Compound  Symmetry  Case  Method  Density of electronic states g(E) within roughly 0.4 eV on either side of the Fermi level [states/eV per atom]
ordered MgS₀.₈Te₀.₂  #166  point defect V_Mg× (site 3 of 3), 30-atom cell  DFT-PBE  0.164
WN  #186  (10-10) surface plane, 10.0 Å film  DFT-PBE  0.602
NaMg4Sc  F-43m  Ta substituting for Sc, 1 in 4  DFT-PBE  0.747
PtBaSb  #187  point defect V_Sb×, 24-atom cell  DFT-PBEsol  0.549